DFT results

crystal & space group & case & functional & remark & E$_{surf}$ [J/m^2] \\
\hline
beta-Ga2O3 & C2/m & (100) surface, 12.1 Å film & DFT (r2SCAN) & doubtful: it includes the strain energy of another functional's geometry & 0.72 \\
Fe2CoCu & Pmmm & (110) surface, 8.3 Å film & EAM (force field) & - & 1.50 \\
Ru2 Ta1 V1 & P4/mmm & (110) facet, d$_{slab}$ = 6.2 Å & DFT (r2SCAN) & - & 2.85 \\
Co9Cu & Amm2 & (010) surface, 18.8 Å film & DFT-PBE & - & 2.55 \\